DFT results

compound; symmetry; case; functional; vertical relaxation of surface strontium (negative towards the centre of the slab) [Å]
Sr2Sn; Pnma; (001) surface, ending in Sr over Sn; r2SCAN; -0.21